Calculated properties

| Compound | System | Theory | Remark | Result |
|---|---|---|---|---|
| bare (0001) face of ruthenium | reaction Hf(NMe2)4 → Hf(NMe2)3* + NMe2* (Hf(NMe2)4 = tetrakis(dimethylamido)hafnium) at a full inhibitor layer of butanethiol (bound by BuSH → C4H9S* + ½ H2; 5.7 per nm²), in-plane cell area 1.57 nm², pressure of the gas 10 Pa | transition-state theory on rev-vdW-DF2//r2SCAN+rVV10 | not checked against measurements; a surface atom is drawn up, over an unknown barrier; from a constrained structure, not a true saddle; the final products' energy is unknown; with estimated vibrations | log10 of net reaction events per site per second at 150 °C, disregarding competing reactions -88.2; log10 of net reaction events per site per second at 250 °C, disregarding competing reactions -72.6; log10 of net reaction events per site per second at 350 °C, disregarding competing reactions -62.0 |
| amorphous Al2O3 with 7.2 OH per nm² | reaction O-H* + Ru(tmm)(CO)3 → O-Ru(CO)3(tmm·H)* (Ru(tmm)(CO)3 = tricarbonyl(trimethylenemethane)ruthenium) at a full inhibitor layer of acetic acid (bound by AcOH + OH* → C2H3O2* + H2O; 5.4 per nm²), less one molecule per cell,, 1.11 nm² cell, gas at 10 Pa | transition-state theory on ωB97M-V//r2SCAN+rVV10 | not checked against measurements; one patch of a glass that a learned potential made; the product can fall back, so it assumes a further step that takes 1 s; the reference layer relaxed to a lower form; the slab has a lower form; with estimated vibrations | log10 of net reaction events per site per second at 150 °C, disregarding competing reactions -22.0; log10 of net reaction events per site per second at 250 °C, disregarding competing reactions -20.5; log10 of net reaction events per site per second at 350 °C, disregarding competing reactions -19.4 |
| bare (111) face of copper | reaction [C6H13S]* + HfCl4 → Cl* + [C6H13S]HfCl3 at a full inhibitor layer of hexanethiol (bound by HexSH → C6H13S* + ½ H2; 6.1 per nm²), in-plane cell area 1.48 nm², pressure of the gas 10 Pa | transition-state theory on r2SCAN+rVV10 | not checked against measurements; from a constrained structure, not a true saddle; the final products' energy is unknown; with estimated vibrations | log10 of net reaction events per site per second at 150 °C, disregarding competing reactions -36.2; log10 of net reaction events per site per second at 250 °C, disregarding competing reactions -29.3; log10 of net reaction events per site per second at 350 °C, disregarding competing reactions -24.5 |
| wurtzite-type CoO(0001) surface with a bridging OH coverage of 5.7 nm⁻² (model of the native oxide of Co) | reaction Ru(tmm)(CO)3 → Ru(tmm)(CO)2* + CO (Ru(tmm)(CO)3 = tricarbonyl(trimethylenemethane)ruthenium) at a full inhibitor layer of acetic acid (bound by AcOH + OH* → C2H3O2* + H2O; 5.7 per nm²), in-plane cell area 1.40 nm², pressure of the gas 10 Pa | transition-state theory on HSE06-D3(BJ)//r2SCAN+rVV10 | not checked against measurements; from a constrained structure, not a true saddle; the final products' energy is unknown; with estimated vibrations | log10 of net reaction events per site per second at 150 °C, disregarding competing reactions -73.4; log10 of net reaction events per site per second at 250 °C, disregarding competing reactions -59.5; log10 of net reaction events per site per second at 350 °C, disregarding competing reactions -50.0 |
| a-SiO2 with a surface OH coverage of 4.1 per nm² | reaction [C7H17NO2Si]H* + Ru(EtCp)2 → [C7H17NO2Si]Ru(EtCp)* + EtCpH (Ru(EtCp)2 = bis(ethylcyclopentadienyl)ruthenium) at a full inhibitor layer of (3-aminopropyl)triethoxysilane (bound by APTES + H* → SiC7H18NO2* + C2H6O; 1.4 per nm²), in-plane cell area 1.45 nm², pressure of the gas 10 Pa | transition-state theory on ωB97M-V//r2SCAN+rVV10 | not checked against measurements; an unconfirmed saddle; one patch of a glass that a learned potential made; the separated products may be too high; the slab has a lower form; with estimated vibrations | log10 of net reaction events per site per second at 150 °C, disregarding competing reactions -30.4; log10 of net reaction events per site per second at 250 °C, disregarding competing reactions -24.9; log10 of net reaction events per site per second at 350 °C, disregarding competing reactions -21.4 |
| NH2/NH-terminated amorphous Si3N4 (4.3 NH2/nm², 4.3 NH/nm²) | reaction N-H* + HfI4 → N-HfI3* + HI at a full inhibitor layer of acetylacetone (enol) (bound by Hacac + NH2* → C5H7O2* + NH3; 3.4 per nm²), in-plane cell area 1.16 nm², pressure of the gas 10 Pa | transition-state theory on HSE06-D3(BJ)//r2SCAN+rVV10 | not checked against measurements; from a constrained structure, not a true saddle; its edge-sharing tetrahedra may be unusually reactive; one patch of a glass that a learned potential made; other bonds change too; the final products' energy is unknown; the slab has a lower form; with estimated vibrations | log10 of net reaction events per site per second at 150 °C, disregarding competing reactions -55.1; log10 of net reaction events per site per second at 250 °C, disregarding competing reactions -42.3; log10 of net reaction events per site per second at 350 °C, disregarding competing reactions -35.8 |
| a-TiO2 with a surface OH coverage of 4.1 per nm² | reaction [C4H9O3P]H* + Ru(EtCp)2 → [C4H9O3P]Ru(EtCp)* + EtCpH (Ru(EtCp)2 = bis(ethylcyclopentadienyl)ruthenium) at a full inhibitor layer of butylphosphonic acid (bound by BuPO3H2 + OH* → PC4H10O3* + H2O; 3.4 per nm²), in-plane cell area 1.46 nm², pressure of the gas 10 Pa | transition-state theory on r2SCAN+rVV10 | not checked against measurements; one patch of a glass that a learned potential made; with estimated vibrations | log10 of net reaction events per site per second at 150 °C, disregarding competing reactions -24.8; log10 of net reaction events per site per second at 250 °C, disregarding competing reactions -20.4; log10 of net reaction events per site per second at 350 °C, disregarding competing reactions -17.4 |
| a-HfO2 with a surface OH coverage of 6.7 per nm² | reaction O-H* + HfCp2Cl2 → O-Hf(C5H5)Cl2* + CpH (HfCp2Cl2 = dichlorobis(cyclopentadienyl)hafnium) at a full inhibitor layer of acetic acid (bound by AcOH + OH* → C2H3O2* + H2O; 6.7 per nm²), less one molecule per cell,, in-plane cell area 1.19 nm², pressure of the gas 10 Pa | transition-state theory on optB88-vdW//r2SCAN+rVV10 | not checked against measurements; a surface atom is drawn up, over an unknown barrier; from a constrained structure, not a true saddle; one patch of a glass that a learned potential made; the true top may be higher; with estimated vibrations | log10 of net reaction events per site per second at 150 °C, disregarding competing reactions -9.3; log10 of net reaction events per site per second at 250 °C, disregarding competing reactions -7.9; log10 of net reaction events per site per second at 350 °C, disregarding competing reactions -7.0 |
| bare (110) face of tungsten | reaction Hf(OtBu)4 → Hf(OtBu)3* + OtBu* (Hf(OtBu)4 = tetrakis(tert-butoxo)hafnium) at a full inhibitor layer of trimethoxy(propyl)silane (bound by Si(nPr)(OMe)3 → SiC5H13O2* + CH2O* + ½ H2; 2.0 per nm²), in-plane cell area 1.48 nm², pressure of the gas 10 Pa | transition-state theory on r2SCAN+rVV10 | not checked against measurements; from a constrained structure, not a true saddle; the final products' energy is unknown; the inhibitors move aside, over an unknown barrier; with estimated vibrations | log10 of net reaction events per site per second at 150 °C, disregarding competing reactions -48.3; log10 of net reaction events per site per second at 250 °C, disregarding competing reactions -40.5; log10 of net reaction events per site per second at 350 °C, disregarding competing reactions -35.2 |
| bare (110) face of molybdenum | reaction Mo(cht)(CO)3 → Mo(cht)(CO)2* + CO* (Mo(cht)(CO)3 = tricarbonyl(cycloheptatriene)molybdenum) at a full inhibitor layer of butylphosphonic acid (bound by BuPO3H2 → PC4H10O3* + ½ H2; 5.9 per nm²), in-plane cell area 1.54 nm², pressure of the gas 10 Pa | transition-state theory on rev-vdW-DF2//r2SCAN+rVV10 | not checked against measurements; a structure isn't fully relaxed; a surface atom is drawn up, over an unknown barrier; from a constrained structure, not a true saddle; the final products' energy is unknown; with estimated vibrations | log10 of net reaction events per site per second at 150 °C, disregarding competing reactions -70.2; log10 of net reaction events per site per second at 250 °C, disregarding competing reactions -57.6; log10 of net reaction events per site per second at 350 °C, disregarding competing reactions -49.0 |
| amorphous WO3 with 4.1 OH per nm² (a model of tungsten's native oxide) | reaction O-[C3H9Si]* + HfCl4 → O-HfCl3* + [C3H9Si]Cl at a full inhibitor layer of (dimethylamino)trimethylsilane (bound by SiMe3(NMe2) + H* → SiC3H9* + C2H7N; 2.7 per nm²), 1.46 nm² cell, gas at 10 Pa | transition-state theory on ωB97M-V//r2SCAN+rVV10 | not checked against measurements; from a constrained structure, not a true saddle; one patch of a glass that a learned potential made; with estimated vibrations | log10 of net reaction events per site per second at 150 °C, disregarding competing reactions -16.8; log10 of net reaction events per site per second at 250 °C, disregarding competing reactions -13.8; log10 of net reaction events per site per second at 350 °C, disregarding competing reactions -11.7 |
| TiN(100) (clean surface) | reaction Ru(dmbd)(CO)3 → Ru(CO)3* + dmbd* (Ru(dmbd)(CO)3 = tricarbonyl(2,3-dimethylbutadiene)ruthenium) at a full inhibitor layer of butylphosphonic acid (bound by BuPO3H2 → PC4H10O3* + ½ H2; 5.6 per nm²), less one molecule per cell,, in-plane cell area 1.78 nm², pressure of the gas 10 Pa | transition-state theory on r2SCAN+rVV10 | not checked against measurements; a surface atom is drawn up, over an unknown barrier; from a constrained structure, not a true saddle; its electronic state is in doubt; the final products' energy is unknown; the top may be a constrained point on the way into the layer; with estimated vibrations | log10 of net reaction events per site per second at 150 °C, disregarding competing reactions -92.7; log10 of net reaction events per site per second at 250 °C, disregarding competing reactions -75.5; log10 of net reaction events per site per second at 350 °C, disregarding competing reactions -63.8 |
| hydroxylated monoclinic ZrO2(-111), with 4.5 bridging OH per nm² | reaction O-H* + MoO2Cl2 → O-MoO2Cl* + HCl at a full inhibitor layer of butanal (bound by butanal + H* → C4H9O*; 3.0 per nm²), less one molecule per cell,, 1.33 nm² cell, gas at 10 Pa | transition-state theory on HSE06-D3(BJ)//r2SCAN+rVV10 | not checked against measurements; from a constrained structure, not a true saddle; other bonds change too; the products lie above the transition state; with estimated vibrations | log10 of net reaction events per site per second at 250 °C, disregarding competing reactions 2.3; log10 of net reaction events per site per second at 400 °C, disregarding competing reactions 4.1; log10 of net reaction events per site per second at 550 °C, disregarding competing reactions 4.1 |
| amorphous MoO3 with 4.1 OH/nm² (model of the native oxide on Mo) | reaction MoCl5 → MoCl4* + Cl* at a full inhibitor layer of butanethiol (bound by BuSH + OH* → C4H9S* + H2O; 4.1 per nm²), in-plane cell area 1.46 nm², pressure of the gas 10 Pa | transition-state theory on optB88-vdW//r2SCAN+rVV10 | not checked against measurements; a product has no bond to the surface, and might desorb; a surface atom is drawn up, over an unknown barrier; includes a rearrangement of the surface; may be too low, as electrons probably enter the slab's coarsely sampled conduction band; no saddle was found; one patch of a glass that a learned potential made; other bonds change too; the product can fall back, so it assumes a further step that takes 1 s; the products lie above the transition state; with estimated vibrations | log10 of net reaction events per site per second at 250 °C, disregarding competing reactions -6.1; log10 of net reaction events per site per second at 400 °C, disregarding competing reactions -7.8; log10 of net reaction events per site per second at 550 °C, disregarding competing reactions -8.8 |